* CaCN2 (P21/c): r2SCAN meta-GGA carbon 2p occupation number per atom 1.9, band center ε_2p − E_VBM of occupied C states -4.54 eV, nitrogen 2p occupation number per atom 4.1, band center ε_2p − E_VBM of occupied N states -2.84 eV
* zirconium iron phosphide (Zr3Fe5P4) (Pm, monoclinic): r2SCAN meta-GGA intraband plasma frequency 1.28 eV, vF,rms 1.50 ×10⁵ m/s, electrical resistivity times electron MFP 48.1 ×10⁻¹⁶ Ω m², smallest principal plasma frequency 0.71 eV, maximum plasma frequency 1.69 eV, ρ0λ along the best axis 29.8 ×10⁻¹⁶ Ω m²
* Mg3InGa12 intermetallic (P4/mmm, tetragonal): r2SCAN meta-GGA In-5s N(EF) per eV per In atom 0.16, In-5p N(EF) per eV per In atom 0.20, Ga-4s N(EF) per eV per Ga atom 0.11, Ga-4p N(EF) per eV per Ga atom 0.27
* C26H12N4S2 (P-1, triclinic): r2SCAN + SOC spin splitting ΔEVB 0.00 meV, valence-band spin-splitting strength αv 0.00 eV Å, energy separation of the spin-split conduction bands 0.00 meV, conduction band spin splitting parameter αc 0.00 eV Å
* Ca3Ru4Sn4 intermetallic (I-43m, cubic): r2SCAN meta-GGA imaginary part of the dielectric constant due to interband transitions at 0.5 eV 66, imaginary part of the dielectric constant due to interband transitions at 0.75 eV 32, imaginary part of the dielectric constant due to interband transitions at 1 eV 31, imaginary part of the dielectric constant due to interband transitions at 1.25 eV 21, imaginary part of the dielectric constant due to interband transitions at 1.5 eV 16, imaginary part of the dielectric constant due to interband transitions at 2 eV 13
* SrTiO3 (P63/mmc): r2SCAN shifted to the HSE06 gap threshold energy for direct absorption of 1 per micrometer 3.84 eV, calculated offset of the absorption onset above the band gap 0.50 eV, threshold energy for direct absorption of 10 per micrometer 4.41 eV, direct absorption coefficient at 589 nm 0.00 per μm, ideal solar cell efficiency η (thickness L = 0.5 μm, direct absorption) 0.4 %
* Ca5Ga2Al3Sn intermetallic (P-6m2, hexagonal): r2SCAN meta-GGA imaginary part of the dielectric constant due to interband transitions at 3 eV 13, imaginary part of the dielectric constant due to interband transitions at 5 eV 6.3
* PaIrSn intermetallic (F-43m, cubic): r2SCAN shifted to the HSE06 gap direct absorption coefficient at 589 nm 44 per μm, ideal solar cell efficiency η (thickness L = 0.5 μm, direct absorption) 24.6 %
* YCuGa5 intermetallic (P4/mmm, tetragonal): r2SCAN meta-GGA intensity reflection coefficient at 450 nm 70 %, intensity reflection coefficient at 550 nm 69 %, intensity reflection coefficient at 633 nm 67 %, intensity reflection coefficient at 650 nm 67 %
* Rb3UNp2S6 (C2/m): r2SCAN+rVV10 density of states effective mass for electrons 0.61 m_0, effective conduction band density of states (300 K) 1.2e+19 cm^-3, energy of the next same-spin conduction band above the lowest conduction band 0.39 eV, energy of the opposite-spin conduction band minimum above the CBM 0.48 eV, effective mass of holes 2.9 m_0, hole density-of-states effective mass 5.6 m_0
* YTaCo intermetallic (P4/nmm, tetragonal): r2SCAN meta-GGA incompressibility 115 GPa
* Th2CoAu intermetallic (P2_1/m, monoclinic): r2SCAN meta-GGA mean atomic volume 24 Å3/atom